We ran DFT-PBE on Au2In3Sb (No. 160) and found that its average volume per atom is 25.9 Å³ per atom.